Computed values

compound, space group, functional, volume [Å³/atom]
rhombohedral Sn2TeSe2, No. 166, r2SCAN+rVV10, 27.7
Sc3CoAg2, Cmmm, r2SCAN meta-GGA, 18.6
orthorhombic RhCuAuZn, No. 47, r2SCAN meta-GGA, 13.9
cubic HfPdCuIn, No. 216, r2SCAN meta-GGA, 16.8
tetragonal BaNiAgP, No. 129, r2SCAN meta-GGA, 22.2
SrRuSn3, I4mm, r2SCAN meta-GGA, 25.9
Y6O5F8, P1, r2SCAN meta-GGA, 13.1
monoclinic Mg2Pd5, No. 15, r2SCAN meta-GGA, 15.3
tetragonal LiRaAgAs2, No. 119, r2SCAN meta-GGA, 23.7
monoclinic CsTlHgTe2, No. 13, r2SCAN+rVV10, 38.8
monoclinic MnFe3Ga, No. 11, r2SCAN meta-GGA, 12.6
Y3HfAl8, R3m, r2SCAN meta-GGA, 19.4